Simulation summary

Compound & Symmetry & System & Method & Remark & Result \\
\hline
ZrTa2WC4 & C2/m & - & BEEF-vdW & - & density of states within about 0.4 eV of the Fermi level 0.366 states/eV per atom \\
ZrTiSn & I4/mmm & (100) surface, 4.0 Å film & PBEsol & - & work function 3.85 eV \\
Nb$_4$O$_{12}$V & P1, #1 & Mo-on-Nb substitution (site 2 of 4), substituted fraction x = 1/8 & MS-B86bl & doubtful: it includes the strain energy of another functional's geometry & substitution energy 3.09 eV \\
CGe & P-6m2, #187 & Ga-on-Ge substitution (3-fold site), substituted fraction x = 1/16 & r²SCAN & - & lattice constant a 3.217 Å; lattice constant c 10.84 Å; mean distance from the doped site to its 3 nearest neighbours 1.999 Å; change in volume per atom 0.111 % \\